Simulation summary

r2SCAN on r2SCAN+rVV10 geometries predicts that reacted CF2 (split into CF (on Hf and O) and F (on Hf)) on clean monoclinic HfO2(-111) surface (coverage 0.76 × 10¹⁴ cm⁻²) (remark: other products may be lower) has an E_vac(with adsorbate) − E_vac(without adsorbate) of 0.44 eV.